First-principles data

La₂S₃Sc (P-3m1, #164); r2SCAN; intraband plasma frequency 5.07 eV; r.m.s. Fermi speed 6.43 ×10⁵ m/s; ρ_0 × λ 13.2 ×10⁻¹⁶ Ω m²; minimum unscreened plasma frequency 4.77 eV; max. plasma freq. 5.62 eV; resistivity scaling figure of merit ρλ for the best axis 11.3 ×10⁻¹⁶ Ω m²
Ho2LuN3 (P-3m1); r2SCAN; average volume per atom 14 Å³ per atom
K2NiO2 (I4/mmm); r²SCAN+U shifted to the HSE06 gap; ordinary-ray index of refraction at a wavelength of 589 nm 1.65; refractive index n_c at 589 nm 2.00
Ca3MgSn12 (P4/mmm); r2SCAN; intraband plasma frequency 4.73 eV; r.m.s. Fermi speed 8.38 ×10⁵ m/s; ρ_0 × λ 20.6 ×10⁻¹⁶ Ω m²; minimum unscreened plasma frequency 4.70 eV; max. plasma freq. 4.79 eV; resistivity scaling figure of merit ρλ for the best axis 20.3 ×10⁻¹⁶ Ω m²
FO₄PmS (Pnma, #62); r2SCAN; electron effective mass along c 1.1 m0; effective electron mass in the a direction 1.4 m0; electron effective mass along [010] 2.1 m0
LaOScY₂ (P4/mmm, #123); r2SCAN; 450 nm reflectance 54 %; 550 nm reflectance 55 %; 633 nm reflectance 57 %; 650 nm reflectance 58 %
ordered Ba₀.₅Sr₀.₅Mg (P4/mmm, #123); r2SCAN; bare Drude plasma energy 3.56 eV; minimum unscreened plasma energy over polarizations 3.20 eV; lowest plasmon excitation energy 7.79 eV; Q_LSP (−ε′/ε″) at 633 nm 0.18; fraction of incident sunlight absorbed by an opaque specimen 38 %; fraction of daylight transmitted by a 10-nm-thick film 36 %
Ba₂PdSi₃Zn₄ (P-4m2, #115); r2SCAN; bare Drude plasma energy 3.47 eV; minimum unscreened plasma energy over polarizations 1.67 eV; lowest plasmon excitation energy 12.12 eV; fraction of incident sunlight absorbed by an opaque specimen 47 %; fraction of daylight transmitted by a 10-nm-thick film 19 %; width of the energy range where the principal components of Re ε differ in sign 0.00 eV